an N dangling bond (backed by two Si) near the interface of SiO2 on Si3N4 (model 2), 0.9 Å into the amorphous Si3N4 from interface 2 by HISS (remark: one site in one model; shallow levels aren't counted) => stable charge state at the a-Si3N4 VBM 0.00 e, stable charge q with the Fermi energy at the amorphous Si3N4 conduction-band edge -1 e